DFT results

Q: What does LAK on r2SCAN geometries give for an O atom (bonded to 4 Zn at 1.89 to 2.00 Å) in amorphous Ga-Zn-O with Ga:Zn = 1:5 (quenched structure 1, no defects) (remark: such values missed their lab check; a learned potential made the glass)?
A: The C_Q(¹⁷O) is -1.21 MHz.

Q: What does r2SCAN on r2SCAN+rVV10 geometries give for a Co atom (in C7H5CoO2; bonded to 7 C, and to Si of the surface) of reacted CoCp(CO)2 (inserted into a surface Si-O bond) on dehydrated amorphous SiO2 with strained, exposed Si sites and 1.4 free OH/nm² (surface coverage 0.69 nm⁻²) (remark: one small patch, and a learned potential made the glass; the surface is metastable, as it has a lower form; other products may be lower)?
A: The Bader effective charge of cobalt in the ground state is 0.31 e, the QTAIM charge of Co in the presence of the core hole, including the hole's charge is 0.17 e and the adsorbate's uptake of Bader electrons in response to core ionisation (overstates the charge transfer) is 0.34.

Task: estimate the PBEsol + non-self-consistent spin-orbit coupling on rescaled r2SCAN geometries result for a self-supporting film (orientation (100), thickness 0.77 nm) of Ir (iridium) in Fm-3m (thickness: 4 atomic layers, top-side adsorbate: ordered Cl at 6.7 atoms/nm², temperature: 300 K, transport direction: [011]) (remark: not checked against measurements).
Answer: width-normalised ballistic conductance for a chemical potential shift of -0.2 eV 12.9 G₀/nm, width-normalised ballistic conductance for a chemical potential shift of -0.1 eV 13.0 G₀/nm, width-normalised ballistic conductance for a chemical potential shift of +0.1 eV 12.5 G₀/nm and width-normalised ballistic conductance for a chemical potential shift of +0.2 eV 11.0 G₀/nm

Q: What does a collision-limit estimate on CCSD(T)//PBE0-D3(BJ) give for the gas-phase reaction ZrH3 → ZrH2 + H (remark: not checked against measurements; a ground state's spin is unsure)?
A: The log₁₀ of the upper-bound high-pressure-limit rate coefficient in s⁻¹ at 200 °C is -18.1, the log₁₀ of the upper-bound high-pressure-limit rate coefficient in s⁻¹ at 300 °C is -12.1 and the log₁₀ of the upper-bound high-pressure-limit rate coefficient in s⁻¹ at 400 °C is -7.9.

Task: estimate the HISS result for interstitial H near the interface of nitrided SiO2 on 4H-SiC(11-20) (5.5 Å into the amorphous SiO2 from interface 1, bonded to 1 O at charge +1, bonded to 1 Si at charge -1, Fermi level at the VBM of 4H-SiC, against H2 molecules) (remark: one site in one model; its depth differs with its charge; not checked against measurements).
Answer: defect formation energy E_f for q = +1 -0.61 eV and defect formation energy E_f for q = -1 3.95 eV

Task: estimate the r2SCAN+rVV10 result for monoclinic (P21/c) Hf0.5Zr0.5O2 with Ce on 3.12% of the cation sites (stress-free, one quasi-random Zr16Hf15CeO64 cell) (remark: not checked against measurements).
Answer: mean electronic dielectric constant 4.81

Task: estimate the transition-state theory with Eckart tunneling on r2SCAN-D4//ωB97X-D3(BJ) result for the gas-phase oxidative addition Ru(CO)3 + CH4 → RuH(CH3)(CO)3 (remark: the same calculation in ωB97M-V missed its lab check on rates; part of the path wasn't followed, so the barrier may be higher; overstated, as the saddle lies below the reactants; may be far slower at low pressure).
Answer: decadic logarithm of the reaction rate constant in cm³ per molecule per second at 100 °C in the high-pressure limit -12.5, decadic logarithm of the reaction rate constant in cm³ per molecule per second at 200 °C in the high-pressure limit -12.6, decadic logarithm of the reaction rate constant in cm³ per molecule per second at 300 °C in the high-pressure limit -12.7 and decadic logarithm of the reaction rate constant in cm³ per molecule per second at 400 °C in the high-pressure limit -12.7

Task: estimate the DFT-r2SCAN result for an O atom (bonded to 1 In, 1 Ga and 2 Zn; 3.70 Å from the defect) at an O vacancy holding one H (charge -1; as H on metal; the missing O was bonded to 1 In, 1 Ga and 1 Zn; nearest metals Ga at 1.4 Å, In at 1.7 Å, Zn at 2.2 Å, Zn at 3.3 Å and In at 3.5 Å) in amorphous InGaZnO4 (a-InGaZnO4) (remark: such values missed their lab check; a learned potential made the glass; metals trap two of the electrons, and in HSE06 such forms are almost never as stable as charge +1).
Answer: C_Q(¹⁷O) -2.34 MHz and η_Q 0.74

Q: What does RPBE//rev-vdW-DF2 give for the reaction O2* → 2 O* on Ni-terminated δ-Ni2Si(100) (axes b < a < c) (remark: it probably has a faster way to split)?
A: The transition-state energy relative to the adsorbed reactant is 0.11 eV and the transition-state energy referenced to the vapor-phase reactant is -1.04 eV.

Task: estimate the r2SCAN-D4/SMD//B3LYP-D4 result for Si(OH)3–N(CH3)2 + H2O (aqueous Si–N cleavage assisted by H3PO4, SiCN cluster model) (associative pathway, 3 additional explicit waters, etchant concentration 1 mol/L) (remark: this method missed its lab check; ωB97M-V's Si-N barriers are far below those from measured etch rates).
Answer: effective activation Gibbs energy at 25 °C (maximum rise above the lowest preceding minimum, reactants and off-path minima included) 26.9 kJ mol⁻¹ and base-10 logarithm of the per-bond Eyring rate in s⁻¹ at 25 °C and an etchant concentration of 1 mol L⁻¹ 8.1

Task: estimate the TASK result for oxygen vacancy with 2 incorporated hydrogen atoms near the interface of amorphous HfO2 on amorphous InGaZnO4 (0.0 Å into the a-HfO2 from interface 1) (remark: one site in one model; shallow levels aren't counted; the passivant doesn't stay bonded at the defect; includes a wider rearrangement of the stack; its depth differs with its charge).
Answer: lowest-formation-energy charge state across the whole amorphous InGaZnO4 band gap 4 e

Task: estimate the rev-vdW-DF2 result for an ordered monolayer of the thiol C2H6S (R-SH → RS* + ½ H2, R = ethyl) on clean Ni(111) (5.5 molecules/nm², 2 per cell) (remark: not checked against measurements).
Answer: ΔE_rxn per molecule (vs uncoated surface + gas, negative if favourable) -1.75 eV, areal reaction energy ΔE/A (uncoated surface and gas as reference, ΔE < 0 favorable) -9.6 eV/nm² and substrate work function before coating 5.37 eV

Task: estimate the PBE0-D3(BJ)//ωB97X-D3(BJ) result for the product complex of the gas-phase abstraction TiCpCl3 + SiH3 → TiCpCl2 + SiH3Cl (doublet) (remark: not checked against measurements).
Answer: 298 K enthalpy referenced to the isolated reactants -130.6 kJ mol⁻¹

Task: estimate the r2SCAN+rVV10 result for polar orthorhombic (Pca21) Hf0.5Zr0.5O2 with Ge on 6.25% of the cation sites ((001) film at -3% biaxial strain, one quasi-random Hf15Zr15Ge2O64 cell, single domain, axis 1 the long one and 3 along the polarization as counted from fluorite).
Answer: clamped-ion C33 448 GPa

Task: estimate the B3LYP-D4/C-PCM result for the second transition state in the aqueous oxidation of the Ge-Ge bond of Ge(OH)3-GeH3 (a cluster model of germanium) by peracetic acid (3 further explicit waters, etchant at 1 mol/L, multistep oxidation; at this point: Ge-O forms, Ge-Ge breaks and O-O breaks).
Answer: Ge–Ge(leaving group) distance 2.576 Å and magnitude of the imaginary frequency ν‡ 483 cm^-1

Q: What does DFT-r2SCAN give for oxygen vacancy with 2 incorporated hydrogen atoms near the interface of amorphous HfO2 on amorphous In2O3 (2.4 Å into the a-In2O3 from interface 1) (remark: one site in one model; shallow levels aren't counted; the passivant doesn't stay bonded at the defect; a nearby site is lower; a lower state of another sort isn't counted)?
A: The lowest-formation-energy charge state across the whole amorphous In2O3 band gap is 4 e.